Calculated properties

At the r²SCAN level, ThO(CN2) (P2_1/m) shows a formation energy of -1.75 eV per atom.